Calculated properties

According to DFT-r2SCAN, silver impurity at the CSL Σ5 (210)[001] symmetric tilt boundary in fcc copper (replacing copper 1.7 Å from the grain-boundary plane, one solute atom for every 0.86 nm²) (remark: this method missed its lab check) has a solute segregation energy, referenced to a substitutional site in bulk Cu (negative values favour segregation) of -0.37 eV.

At the DFT-PBEsol level, Ti at the Cu/α-Al2O3 coincidence phase boundary, (111) plane of Cu against the O-terminated (0001) plane of α-Al2O3 (1 solute per 0.72 nm², 13:4 surface unit cell match, twist angle 13.9°, Al2O3 strain -4.2% and -4.2%) (remark: not checked against measurements; an idealized interface, with no sites tried inside the Al2O3; a lower, rearranged form isn't counted) shows a segregation energy at the preferred site with respect to the substitutional position in bulk Cu (negative = exothermic) of -5.38 eV.

According to DFT-PBEsol, Al segregant at the N-terminated Cu(111)/WC-type TaN(0001) coincidence interface (1 solute per 0.66 nm², 4:3 surface unit cell match, twist angle 30°, TaN strain -0.6% and -0.6%) (remark: not checked against measurements; an idealized interface, with no sites tried inside the TaN) has a segregation energy at the preferred site with respect to the substitutional position in bulk Cu (negative = exothermic) of -0.69 eV.

At the RPBE level, chlorine segregated at the Cu(111)∥C-terminated 3C-SiC(-1-1-1) coincidence interface (1 solute per 0.72 nm², 13:9 surface unit cell match, twist angle 13.9°, SiC strain -1.4% and -1.4%) (remark: not checked against measurements; an idealized interface, with no sites tried inside the SiC) shows a segregation energy at the preferred site with respect to the substitutional position in bulk Cu (negative = exothermic) of -0.72 eV.